Ruddlesden-Popper Sr3Ti2O7, (001) film clamped to the lattice of SrRuO3, space group I4/mmm, the ideal Ruddlesden-Popper cell's axes a ≤ b, single domain at 0 K and fixed strain
functional: r2SCAN+rVV10 with PBEsol's Born charges and ε∞
remark: this method missed its lab check
lowest principal static dielectric constant: 26.8
intermediate principal static dielectric constant: 226
largest principal zero-frequency dielectric constant: 233

anatase TiO2 with 4 Al for Ti and 4 Ta for Ti in 8 formula units, lowest arrangement found, stress-free, space group P2/c, the ideal anatase cell's axes a ≤ b, single domain at 0 K and fixed strain
functional: r2SCAN+rVV10 with PBEsol's Born charges and ε∞
remark: this method missed its lab check
lowest principal static dielectric constant: 12.0
intermediate principal static dielectric constant: 12.9
largest principal zero-frequency dielectric constant: 14.5

Ti-site-substituted SrTiO3 in the perovskite structure (1 C per 8 f.u.), stress-free, space group P1, pseudocubic axes a ≤ b ≤ c, single domain at 0 K and fixed strain
functional: DFT-PBEsol
remark: the same calculation in r2SCAN+rVV10 missed its lab check; the cell is polar, so this may be a frozen ferroelectric's response; omits the quantum motion that keeps real SrTiO3 non-polar
lowest principal static dielectric constant: 75.1
intermediate principal static dielectric constant: 105
largest principal zero-frequency dielectric constant: 152

rutile TiO2/SnO2 (001) superlattice, 3 and 3 cation planes in turn, stress-free, space group Amm2, the ideal rutile cell's axes a ≤ b, single domain at 0 K and fixed strain
functional: r2SCAN+rVV10 with PBEsol's Born charges and ε∞
remark: this method missed its lab check; the cell is polar, so this may be a frozen ferroelectric's response; undoped rutile TiO2 comes out much too soft
lowest principal static dielectric constant: 24.7
intermediate principal static dielectric constant: 56.9
largest principal zero-frequency dielectric constant: 97.3